Calculated properties

With r2SCAN, we obtain for OsTe2 in Pnnm (at 600 K) a median phonon MFP for thermal transport of 41 nm, a v_median of heat-carrying phonons of 2.4 km s⁻¹ and a κ-weighted median phonon relaxation time of 18 ps.

With r2SCAN, we obtain for KZn2(BO3)Cl2 in R32 (remark: signs depend on the cell's orientation) a Pockels coefficient r11 of -0.51 pm/V and a Pockels coefficient r41 of 0.14 pm/V.